Computed values

Mo₃Ti₃B₄ in Amm2, No. 38, (122) face | r²SCAN | surface energy: 3.06 J/m²
SbAs (antimony arsenide) in R3m, No. 160, (0001) face | r²SCAN | surface energy: 0.15 J/m²
Mg2ZnAs2 in P3m1, (10-11) surface | r²SCAN | surface energy: 0.51 J/m²
GaCr₃N in P4̄m2, No. 115, (100) face | r²SCAN | surface energy: 1.45 J/m²
ScCrB₂O₆ in R3̄, No. 148, (101̄4) face | r²SCAN | surface energy: 1.08 J/m²
ZnYAsO in P4/nmm, No. 129, (103) face | r2SCAN+rVV10 (remark: may be polar) | surface energy: 1.12 J/m²
Al₄Ir₂Mn in R3̄m, No. 166, (112̄0) face | r²SCAN | surface energy: 1.85 J/m²
ZnHg₃Te₄ in I4̄2m, No. 121, (001) face | r²SCAN | surface energy: 0.16 J/m²